Computed values

| crystal | space group | case | method | remark | result |
|---|---|---|---|---|---|
| CrCoSc$_2$O$_6$ | #148 | - | PBEsol+U+SOC | - | largest spin moment on one atom 2.599 μB; largest orbital moment on one atom, in size 0.022 μB |
| Ru$_5$Nb$_3$Ti$_2$ | #123 | - | r2SCAN meta-GGA | - | lattice constant a 3.080 Å; lattice constant c 16.02 Å; density 9.613 g/cm³; mean distance to the nearest neighbour 2.685 Å; shortest distance from Ti to its first shell of neighbours 2.645 Å; longest distance from Ti to its first shell of neighbours 2.651 Å |
| AlZnTm | #194 | - | HSE06 hybrid DFT | - | density of states within about 0.2 eV of the Fermi level 0.772 states/eV per atom; spin polarisation near the Fermi level -46.62 %; largest spin moment on one atom 1.272 μB |
| InNi$_4$Y$_2$Si$_3$ | #115 | - | SevenNet-l3i5 (machine-learned potential) | - | formation energy -0.70 eV per atom |
| Nb$_6$TaZr | #38 | shear strain of +2.4% between the [001] and [010] directions | TASK | - | density of states within about 0.2 eV of the Fermi level 1.330 states/eV per atom |
| Bi$_3$AlNi$_{12}$ | #123 | - | HSEsol | - | calculated band gap 0.00 eV |
| Ni$_2$RhRu$_7$ | #156 | - | TM | - | density of states within about 0.2 eV of the Fermi level 0.997 states/eV per atom |
| AlAu$_6$La$_2$ | #164 | +1.6% uniaxial deformation along [0001], cell otherwise fixed | MACE-MPA-0 (machine-learned potential) | - | energy relative to the unstrained cell 1.841 meV/atom; uniaxial stress, positive in tension 1.619 GPa |
| Ti3Fe4Ga | P4/mmm | +3% biaxial strain in the (001) plane | GGA-PBEsol | - | energy relative to the unstrained cell 26.99 meV/atom; mean in-plane stress, positive in tension 11.62 GPa |
| In$_2$Sr$_3$O$_4$Te$_2$ | #166 | at 1.5 gigapascals | HSE06+D3(BJ) | doubtful: it relaxed to a cell whose proportions differ from the given one's by over 8% | calculated band gap 0.00 eV |
| wurtsalt ZrZnN$_2$ | #156 | - | DD-RSH-CAM | - | calculated band gap 3.46 eV |
| PtGe4S3Te2 | I4mm | - | r2SCAN meta-GGA | - | formation energy 0.01 eV per atom |
| KCO$_2$H | #63 | (100) biaxial strain, ε = -1% | GGA-PBEsol | - | mean electron effective mass 2.12 electron masses |
| ordered Mg$_{0.5}$Zn$_{0.5}$In$_2$Se$_4$ | #160 | - | GGA-PBEsol | - | formation energy -0.59 eV per atom |
| GaNi$_9$Sc$_2$ | #123 | +2.4% biaxial strain in (001), no Poisson relaxation | r2SCAN meta-GGA | - | net magnetic moment 0.19 μB per atom |
| PbHgCu$_2$S$_3$Se | #1 | P1 atomic arrangement with 67% mixed pairs | r2SCAN meta-GGA | - | density 6.411 g/cm³; mean distance to the nearest neighbour 2.375 Å |
| Mg$_2$CaBN$_3$ | #139 | - | vdW-DF2 | - | volume 12.8 Å³ per atom |
| AgAuNiSn | P3m1 | at 10 GPa | GGA-PBEsol | - | density of states within about 0.2 eV of the Fermi level 0.385 states/eV per atom |
| TiHf$_2$Ge | #63 | - | r2SCAN meta-GGA | - | volume 18.5 Å³ per atom |
| ordered Ta$_{0.75}$Nb$_{0.25}$C | #42 | - | r2SCAN+rVV10 | - | density of states within about 0.2 eV of the Fermi level 0.797 states/eV per atom |
| K$_3$TeF | #221 | - | PBEsol+D3(BJ) | - | hole mass (harmonic mean over directions) 0.616 m_e; shear modulus (Hill average) 18.20 GPa; Young's modulus (Hill average) 44.56 GPa; elastic constant C11 56.66 GPa; elastic constant C12 12.11 GPa |
| AuNaSe | #63 | - | GGA-PBEsol | doubtful: it relaxed to a cell whose proportions differ from the given one's by over 8%; without LO-TO splitting | highest zone-center phonon frequency 233 cm⁻¹ |
| VHfTi$_2$N$_4$ | #160 | (0001) biaxial strain, ε = -3% | r2SCAN meta-GGA | - | lattice constant a 2.954 Å; lattice constant c 30.10 Å; density 8.347 g/cm³; mean distance to the nearest neighbour 2.104 Å; shortest distance from V to its first shell of neighbours 2.077 Å; longest distance from V to its first shell of neighbours 2.078 Å |
| ordered Sr$_{0.5}$Ca$_{0.5}$Ni$_4$Sn$_2$ | #97 | +2.4% biaxial strain in (110), no Poisson relaxation | r2SCAN meta-GGA | - | mean distance to the nearest neighbour 2.620 Å; shortest distance from Ca to its first shell of neighbours 3.075 Å; longest distance from Ca to its first shell of neighbours 3.146 Å |